Simulation summary

[r²SCAN+rVV10] At1 Ba1 Cl1 in Pnma, orthorhombic: distance to the convex hull = 0.0 meV per atom, volumetric mass density = 5.92 g/cc, ΔH_f (incl. SOC) = -2.394 eV atom⁻¹
[r²SCAN] Au1 C1 Cr1 Y2 in P4/mmm, tetragonal: electronic density of states at the Fermi level N(E_F) = 0.34 per eV per atom
[r²SCAN] LaNiZn2 in R3m: interband part of Im ε(ω) at a photon energy of 0.5 eV = 62, interband part of Im ε(ω) at a photon energy of 0.75 eV = 62, interband part of Im ε(ω) at a photon energy of 1 eV = 39, interband part of Im ε(ω) at a photon energy of 1.25 eV = 32, interband part of Im ε(ω) at a photon energy of 1.5 eV = 23, interband part of Im ε(ω) at a photon energy of 2 eV = 12
[r²SCAN] Ca1 Ga1 Sc1 in P4/nmm, tetragonal: interband part of Im ε(ω) at a photon energy of 3 eV = 11, interband part of Im ε(ω) at a photon energy of 5 eV = 4.8
[r²SCAN+U] C2 Co1 O6 Sr1 in P-1, triclinic: C24 = 18.0 GPa, C25 = -13.6 GPa, C26 = 1.2 GPa, C34 = -0.2 GPa, C35 = 0.0 GPa, C36 = 0.2 GPa
[r²SCAN+U shifted to the HSE06 gap] Cl6 Li1 Rb1 U1 in P-31c, trigonal: ordinary refractive index at 589 nm = 1.67, index of refraction for c-polarized light (589 nm) = 1.65
[r²SCAN+U] Mo2 O3 in R-3c, rhombohedral: first-order pressure coefficient of the electronic gap = -14.4 meV/GPa, calculated volume deformation potential of the band gap a_V = 2.81 eV, d ln μ/d ln V of the magnetic moment μ = 0.57, K = 195 GPa
[r²SCAN] Mn3 Pt1 Ti4 in Pmmm, orthorhombic: CIELAB lightness = 78, CIE 1976 a* coordinate = 2, colour coordinate b* = 0.00, C*_ab = 2
[HSE] H5 K1 O8 P2 in P2_1/c, monoclinic: calculated smallest direct band-gap energy E_g,dir = 7.60 eV, calculated SOC-corrected band gap = 7.53 eV
[r²SCAN+U] Ba3 Cr1 Hf2 O9 in C2/m, monoclinic: C44 = 111 GPa, C55 = 112 GPa, C66 = 110 GPa, C15 = 1.0 GPa, C25 = 7.3 GPa, C35 = 4.6 GPa
[r²SCAN shifted to the HSE06 gap + spin-orbit coupling] Ba1 Te2 Tl2 in R-3m, rhombohedral: ordinary refractive index at 589 nm = 4.05, index of refraction for c-polarized light (589 nm) = 3.54
[r²SCAN] Fe5Si in Cmmm: volumetric mass density = 7.36 g/cc
[r²SCAN] Cu2 Eu1 Ge2 in I4/mmm, tetragonal: (ρλ)_max (worst transport axis) = 15.6 ×10⁻¹⁶ Ω m²
[r²SCAN] Mo3 W1 in P4/mmm, tetragonal: incompressibility = 285 GPa
[r²SCAN] Cu2 Rh1 Zr3 in P4/mmm, tetragonal: μ_0M_s = 0.097 T, degree of spin polarisation at the Fermi energy = -17 %
[r²SCAN+rVV10 shifted to the HSE06 gap] Ce2 Rb3 Sc1 Se6 in C2/m, monoclinic: refractive index at 589 nm normal to the ab plane = 2.08, n_b(589 nm) = 2.20, refractive index along the a axis at 589 nm = 2.20